Computed values

KAuF6 [R-3], element: K
functional: PBEsol, harmonic
PBEsol rms displacement of K along one axis at 298 K: 0.200 angstrom